Q: What does ωB97M-V//ωB97X-D3(BJ) give for the gas-phase DEA reaction e⁻ + As2H4 → AsH2⁻ + AsH2 (parent molecule: diarsane) (remark: not checked against measurements)?
A: The reaction threshold energy from thermochemistry at 0 K is 0.78 eV.

Q: What does B2GP-PLYP-D3(BJ)//ωB97X-D3(BJ) give for the ionizing electron–WF5(SH) collision in the gas phase that yields the WF5 cation, a neutral SH fragment and 2 free electrons (remark: not checked against measurements)?
A: The reaction threshold energy from thermochemistry at 0 K is 11.44 eV.

Task: estimate the B2GP-PLYP-D3(BJ)//ωB97X-D3(BJ) result for the gas-phase electron-impact dissociative ionization e + AsS2 → AsS⁺ + S + 2e (remark: not checked against measurements).
Answer: reaction threshold energy from thermochemistry at 0 K 10.40 eV

Task: estimate the PBE0-D3(BJ)//ωB97X-D3(BJ) result for the gas-phase dissociative ionization e⁻ + ScCl2(OEt) → ScCl(OEt)⁺ + Cl + 2 e⁻ (remark: not checked against measurements).
Answer: reaction threshold energy from thermochemistry at 0 K 11.45 eV

Q: What does PBE0-D3(BJ)//ωB97X-D3(BJ) give for the electron-attachment-induced cleavage of vapor-phase AlH(OH) into neutral Al(OH) and the atomic hydrogen anion (remark: not checked against measurements)?
A: The reaction threshold energy from thermochemistry at 0 K is 0.93 eV.

Task: estimate the r²SCAN-D4//ωB97X-D3(BJ) result for the formation of the AsH3⁺/NiCl2⁻ ion pair in electron collisions with free NiCl2(AsH3) molecules (remark: not checked against measurements).
Answer: reaction threshold energy from thermochemistry at 0 K 7.76 eV

Q: What does ωB97M-V//ωB97X-D3(BJ) give for dissociative ionization of gaseous OCH2CF3 by electron impact to give CF3 + HCHO⁺ + 2 e⁻ (parent molecule: 2,2,2-trifluoroethoxyl radical) (remark: not checked against measurements)?
A: The reaction threshold energy from thermochemistry at 0 K is 11.65 eV.

Task: estimate the r²SCAN-D4//ωB97X-D3(BJ) result for the gas-phase ion-pair formation e⁻ + AlMeEt → AlMe⁺ + C2H5⁻ + e⁻ (remark: not checked against measurements).
Answer: reaction threshold energy from thermochemistry at 0 K 9.72 eV